Calculated properties

Ta3W5Ni4 (space group P4/mmm) by r2SCAN meta-GGA => density 16.09 g/cm³, energy above competing phases 31 meV/atom, cohesive energy 7.03 eV/atom, states at Fermi level 0.44 per eV per atom
LaCuSe2 (space group P2_1/c, no. 14) by DFT (PBE) => density 6.35 g/cm³, cohesive energy 4.58 eV/atom; vs expt.: density 6.65 g/cm³ (monoclinic, X-ray)
ordered HfI0.5Br1.5 (space group Pmn2_1, no. 31) by r²SCAN+rVV10 => density 7.41 g/cm³, energy above competing phases 61 meV/atom, cohesive energy 4.40 eV/atom
defect chalcopyrite cobalt thiogallate by r2SCAN meta-GGA => density 3.75 g/cm³, energy above competing phases -17 meV/atom, cohesive energy 3.92 eV/atom
NaRu4O8 (space group I4/m) by r2SCAN meta-GGA => density 6.76 g/cm³, energy above competing phases 35 meV/atom, cohesive energy 4.98 eV/atom, states at Fermi level 0.45 per eV per atom
Fr2PdBr2Cl2 (space group Pmm2, no. 25) by r²SCAN+rVV10 => density 4.61 g/cm³, energy above competing phases 18 meV/atom
HoMg2Au4 (space group I4/mmm, no. 139) by vdW-DF3-opt2 => density 12.46 g/cm³, energy above competing phases 53 meV/atom, states at Fermi level 0.47 per eV per atom
TiMnIrPt (space group F-43m, no. 216) by r²SCAN+rVV10 => density 13.76 g/cm³, cohesive energy 6.26 eV/atom, states at Fermi level 0.761 per eV per atom
RbAu3Tl (space group Cmcm, no. 63) by r2SCAN meta-GGA => density 8.65 g/cm³, energy above competing phases 135 meV/atom, cohesive energy 2.72 eV/atom, states at Fermi level 0.32 per eV per atom
CaCrF7 (space group Imma, no. 74) by r²SCAN+U => density 2.51 g/cm³, energy above competing phases 40 meV/atom
Tl2CdF4 (space group Pnnm, no. 58) by r2SCAN meta-GGA => density 7.15 g/cm³, cohesive energy 3.36 eV/atom
Al3MoO6 (space group R-3, no. 148) by r²SCAN+U => density 4.88 g/cm³, energy above competing phases 19 meV/atom